Compound  Symmetry  System  Method  Calculated smallest direct gap [eV]
LaGeN2F  Cmcm  -2.4% uniaxial strain along [100]  GW (G0W0 from r²SCAN)  2.871